First-principles data

formula & system & method & remark & result \\
\hline
amorphous In-Ga oxide (In:Ga = 3:1) & O atom (bonded to 3 In and 1 Ga; 2.98 Å from the defect) at an O vacancy (charge 0; the missing O was bonded to 2 In and 2 Ga; nearest metals Ga at 1.5 Å, Ga at 1.7 Å, In at 2.5 Å, In at 2.7 Å and In at 3.6 Å) & DFT-r2SCAN & such values missed their lab check; a learned potential made the glass & quadrupole coupling C_Q of ¹⁷O 2.00 MHz; field-gradient asymmetry η 0.80 \\
amorphous indium gallium zinc oxide with an atomic ratio of In:Ga:Zn = 3:2:1 & O atom (bonded to 2 In and 1 Ga; 3.99 Å from the defect) at interstitial H (charge -1; as a hydroxyl; nearest metals Zn at 2.2 Å, Zn at 2.4 Å, Zn at 2.5 Å, In at 3.0 Å and In at 3.1 Å) & HSE06 on r2SCAN geometries & such values missed their lab check; a learned potential made the glass; the structure isn't a minimum in HSE06; it may ionize in a larger cell; metals trap two of the electrons, and in HSE06 such forms are almost never as stable as charge +1 & quadrupole coupling C_Q of ¹⁷O 5.60 MHz \\
a-In-Zn-O (cation ratio In:Zn = 1:2) & O atom (bonded to 4 Zn; 2.85 Å from the defect) at an O vacancy holding one H (charge +1; as H on metal; the missing O was bonded to 3 In and 2 Zn; nearest metals Zn at 1.9 Å, In at 2.1 Å, In at 2.5 Å, In at 2.7 Å and Zn at 2.7 Å) & LAK on r2SCAN geometries & such values missed their lab check; a learned potential made the glass & quadrupole coupling C_Q of ¹⁷O 1.59 MHz \\
amorphous In-Ga-Zn oxide (In:Ga:Zn = 5:1:6) & O atom (bonded to 4 In at 2.16 to 2.24 Å), defect-free, quenched sample 6 & DFT-r2SCAN & such values missed their lab check; a learned potential made the glass & quadrupole coupling C_Q of ¹⁷O -1.52 MHz; field-gradient asymmetry η 0.50 \\
amorphous indium gallium zinc oxide with an atomic ratio of In:Ga:Zn = 10:1:1 & O atom (bonded to 3 In and 1 Ga; 2.51 Å from the defect) at interstitial H (charge -1; as H on metal; nearest metals In at 1.7 Å, In at 2.0 Å, In at 3.1 Å, In at 3.5 Å and Ga at 3.7 Å) & LAK on r2SCAN geometries & such values missed their lab check; a learned potential made the glass; usually not the lowest form at this charge & quadrupole coupling C_Q of ¹⁷O 2.31 MHz \\
a-Ga-Zn-O (cation ratio Ga:Zn = 1:5) & O atom (bonded to 4 Zn; 3.16 Å from the defect) at an O vacancy holding two H (charge +2; as one H on metal and a hydroxyl; the missing O was bonded to 1 Ga and 3 Zn; nearest metals Ga at 1.8 Å, Zn at 1.9 Å, Zn at 2.5 Å, Ga at 3.2 Å and Zn at 3.2 Å) & LAK on r2SCAN geometries & such values missed their lab check; a learned potential made the glass & quadrupole coupling C_Q of ¹⁷O 1.90 MHz \\
amorphous In-Ga-Zn oxide (In:Ga:Zn = 1:3:6) & O atom (bonded to 4 Zn; 3.57 Å from the defect) at an O vacancy (charge 0; the missing O was bonded to 1 Ga and 3 Zn; nearest metals Zn at 1.7 Å, Zn at 1.7 Å, Zn at 1.9 Å, Ga at 2.1 Å and Ga at 3.3 Å) & LAK on r2SCAN geometries & such values missed their lab check; a learned potential made the glass & quadrupole coupling C_Q of ¹⁷O -1.33 MHz \\
amorphous indium gallium zinc oxide with an atomic ratio of In:Ga:Zn = 1:4:1 & O atom (bonded to 1 In, 1 Ga and 1 Zn at 1.81 to 2.17 Å), pristine, quenched model 5 & HSE06 on r2SCAN geometries & such values missed their lab check; a learned potential made the glass & quadrupole coupling C_Q of ¹⁷O -3.90 MHz \\
a-In-Ga-O (cation ratio In:Ga = 1:5) & O atom (bonded to 3 Ga; 2.84 Å from the defect) at interstitial H (charge -1; as H on metal; nearest metals Ga at 1.6 Å, Ga at 2.9 Å, In at 3.4 Å, In at 3.4 Å and Ga at 3.5 Å) & LAK on r2SCAN geometries & such values missed their lab check; a learned potential made the glass; usually not the lowest form at this charge & quadrupole coupling C_Q of ¹⁷O 6.25 MHz \\
amorphous Ga-Zn oxide (Ga:Zn = 1:2) & O atom (neighbours Zn at 1.90 Å (which has 4 O), Zn at 1.96 Å (4 O), Zn at 2.03 Å (3 O), Zn at 2.20 Å (4 O); 2.67 Å from the defect) at an O vacancy with one H 2.8 Å away (charge -1; as H on metal; the missing O was bonded to 3 Ga; the metals nearest to the vacant site are Ga at 1.5 Å, Ga at 1.6 Å, Ga at 2.5 Å, Zn at 3.3 Å and Zn at 3.7 Å) & DFT-r2SCAN & such values missed their lab check; a learned potential made the glass; metals trap two of the electrons, and in HSE06 such forms are almost never as stable as charge +1; the sign means little, as η is near 1 & quadrupole coupling C_Q of ¹⁷O 1.95 MHz; field-gradient asymmetry η 0.98 \\
amorphous indium gallium zinc oxide with an atomic ratio of In:Ga:Zn = 4:1:1 & O atom (bonded to 1 In, 1 Ga and 2 Zn; 2.85 Å from the defect) at an O vacancy (charge 0; the missing O was bonded to 3 In and 1 Zn; nearest metals In at 1.9 Å, In at 2.2 Å, Zn at 2.5 Å, In at 2.6 Å and Ga at 3.2 Å) & HSE06 on r2SCAN geometries & such values missed their lab check; a learned potential made the glass & quadrupole coupling C_Q of ¹⁷O 4.07 MHz \\
amorphous indium gallium zinc oxide with an atomic ratio of In:Ga:Zn = 1:2:1 & O atom (bonded to 1 In and 2 Ga; 3.83 Å from the defect) at interstitial H (charge -1; as a hydroxyl; nearest metals Ga at 2.5 Å, In at 2.7 Å, In at 3.0 Å, Ga at 3.1 Å and Zn at 3.1 Å) & DFT-r2SCAN & such values missed their lab check; a learned potential made the glass; it may ionize in a larger cell; metals trap two of the electrons, and in HSE06 such forms are almost never as stable as charge +1 & quadrupole coupling C_Q of ¹⁷O 5.22 MHz; field-gradient asymmetry η 0.31 \\
a-In-Zn-O (cation ratio In:Zn = 1:5) & O atom (bonded to 1 In and 2 Zn; to 1 In and 3 Zn without the defect; 2.71 Å from the defect) at an O vacancy holding two H (charge 0; as two H on metals; the missing O was bonded to 4 Zn; nearest metals Zn at 1.7 Å, Zn at 2.0 Å, Zn at 2.1 Å, Zn at 2.6 Å and In at 3.1 Å) & DFT-r2SCAN & such values missed their lab check; a learned potential made the glass & quadrupole coupling C_Q of ¹⁷O 4.26 MHz; field-gradient asymmetry η 0.36 \\
amorphous indium gallium zinc oxide with an atomic ratio of In:Ga:Zn = 2:1:1 & O atom (bonded to 2 In, 1 Ga and 1 Zn; 2.80 Å from the defect) at an O vacancy with one H 2.2 Å away (charge -1; as H on metal; the missing O was bonded to 1 In and 2 Ga; the metals nearest to the vacant site are Ga at 1.0 Å, Ga at 1.8 Å, In at 2.7 Å, In at 3.0 Å and Zn at 3.4 Å) & DFT-r2SCAN & such values missed their lab check; a learned potential made the glass; metals trap two of the electrons, and in HSE06 such forms are almost never as stable as charge +1; the sign means little, as η is near 1 & quadrupole coupling C_Q of ¹⁷O -3.47 MHz; field-gradient asymmetry η 0.96 \\
amorphous indium gallium zinc oxide with an atomic ratio of In:Ga:Zn = 3:1:1 & O atom (bonded to 2 In and 1 Ga at 1.87 to 2.13 Å), pristine, quenched model 7 & HSE06 on r2SCAN geometries & such values missed their lab check; a learned potential made the glass & quadrupole coupling C_Q of ¹⁷O 4.20 MHz \\
amorphous In-Zn oxide (In:Zn = 2:1) & O atom (bonded to 3 In at 2.09 to 2.12 Å), defect-free, quenched sample 7 & HSE06 on r2SCAN geometries & such values missed their lab check; a learned potential made the glass & quadrupole coupling C_Q of ¹⁷O 6.00 MHz \\